Calculated properties

Task: estimate the PBEsol result for Ta substituting for Zr (site 1 of 3) in Zr5Al2C3 [R-3m] (6.67% Ta).
Answer: lattice parameter a 3.288 Å, unit-cell edge length c 51.22 Å, avg. dopant–NN distance (6 neighbors) 2.296 Å and relative change in mean atomic volume -1.213 %

Q: What does PBE give for a molybdenum-for-tantalum substitution (MoTa) in Li2TaNbO6 [R3, rhombohedral] (substitution level 1/4)?
A: The lattice parameter a is 5.182 Å, the unit-cell edge length c is 13.94 Å, the avg. dopant–NN distance (6 neighbors) is 1.983 Å and the relative change in mean atomic volume is -0.397 %.

Task: estimate the PBEsol result for half-Heusler HfNiSi.
Answer: lattice parameter a 5.720 Å, mass density 9.413 g/cm3, mean nearest-neighbour distance 2.477 Å and average nearest-neighbor distance around Si (CN = 4) 2.477 Å

Q: What does PBEsol give for Mg3ZnO4 [Pm-3m, cubic]?
A: The lattice parameter a is 4.230 Å.

Task: estimate the PBEsol result for a (10-10)-oriented film of Pt2Al3 (thickness ≈ 11 Å).
Answer: lattice parameter a 4.213 Å, lattice parameter b 5.184 Å, mean nearest-neighbour distance 2.481 Å and out-of-plane distance between the outermost atoms 9.461 Å

Q: What does PBEsol give for an aluminum-for-cadmium substitution (AlCd) (site 2 of 3) in Cd3Zn3S4Se2 [P3m1, trigonal] (substitution level 1/9)?
A: The lattice parameter a is 4.015 Å, the unit-cell edge length c is 19.75 Å, the avg. dopant–NN distance (4 neighbors) is 2.371 Å and the relative change in mean atomic volume is -0.074 %.

Q: What does r2SCAN give for CsCl-type MgAu?
A: The lattice parameter a is 3.266 Å.
When it is measured, a = 3.266 Å (CsCl type (B2)).

Task: estimate the PBEsol result for CoNiCu [P3m1].
Answer: lattice parameter a 2.463 Å, unit-cell edge length c 6.094 Å, mass density 9.399 g/cm3, mean nearest-neighbour distance 2.433 Å and minimum distance between any two atoms 2.419 Å

Q: What does rev-vdW-DF2 give for Ge2SbBiTe5 [P3m1, trigonal]?
A: The lattice parameter a is 4.302 Å and the unit-cell edge length c is 17.23 Å.

Task: estimate the PBE result for a (001)-oriented film of NbC (thickness ≈ 11 Å).
Answer: lattice parameter a 3.170 Å, mean nearest-neighbour distance 2.179 Å and out-of-plane distance between the outermost atoms 9.041 Å

Q: What does PBE give for Sb substituting for W in a sheet of WMoSe4 (1 in 6)?
A: The lattice parameter a is 3.391 Å, the lattice parameter b is 5.868 Å, the out-of-plane distance between the outermost atoms is 3.353 Å, the avg. dopant–NN distance (6 neighbors) is 2.736 Å and the relative variation of the area per atom is 4.161 %.

Task: estimate the PBE result for smithsonite (ZnCO3) [R-3c, rhombohedral].
Answer: lattice parameter a 4.720 Å and unit-cell edge length c 15.26 Å
Experimentally, it has a = 4.653, c = 15.026 Å (smithsonite).

Q: What does PBEsol give for TaWC2 [Pmm2, orthorhombic]?
A: The lattice parameter a is 2.847 Å, the lattice parameter b is 2.960 Å, the unit-cell edge length c is 5.129 Å, the mass density is 14.94 g/cm3, the mean nearest-neighbour distance is 2.205 Å and the average nearest-neighbor distance around C (CN = 6) is 2.225 Å.

Q: What does PBE give for K8LiAlP4 [C2/m]?
A: The lattice parameter a is 18.23 Å, the lattice parameter b is 5.680 Å, the unit-cell edge length c is 9.887 Å and the β angle of the conventional unit cell is 99.79 degrees.

Q: What does PBE give for an oxygen-for-nitrogen substitution (ON) in TiN (with 25% oxygen)?
A: The lattice parameter a is 4.255 Å, the avg. dopant–NN distance (6 neighbors) is 2.127 Å and the relative change in mean atomic volume is 0.547 %.

Task: estimate the PBEsol result for Ca2SnP2Cl2 [Pm, monoclinic].
Answer: lattice parameter a 7.333 Å, lattice parameter b 4.023 Å, unit-cell edge length c 12.31 Å and β angle of the conventional unit cell 95.03 degrees